Calculated properties

Task: estimate the PET-MAD-S 1.6 (machine-learned potential) result for HgZn3STe3 [R3m].
Answer: elastic constant C44 19.31 GPa, ν_VRH 0.314, polycrystalline longitudinal elastic wave velocity v_l 3.520 km/s, polycrystalline shear wave velocity 1.832 km/s and Debye temperature from elastic wave velocities 201.5 K

Q: What does DFT-PBEsol give for Mn2CSb [P63/mmc]?
A: The elastic constant C44 is -3.80 GPa and the largest on-site spin moment is 1.935 μB.

Task: estimate the PET-OMat-S (machine-learned potential) result for ZrCrN2 [P-6].
Answer: elastic constant C44 88.59 GPa, ν_VRH 0.292, polycrystalline longitudinal elastic wave velocity v_l 7.111 km/s, polycrystalline shear wave velocity 3.856 km/s and Debye temperature from elastic wave velocities 577.1 K

Task: estimate the Stillinger-Weber (force field) result for Cd3HgSeTe3 [P3m1].
Answer: elastic constant C44 18.35 GPa, ν_VRH 0.304, polycrystalline longitudinal elastic wave velocity v_l 3.350 km/s, polycrystalline shear wave velocity 1.778 km/s and Debye temperature from elastic wave velocities 185.8 K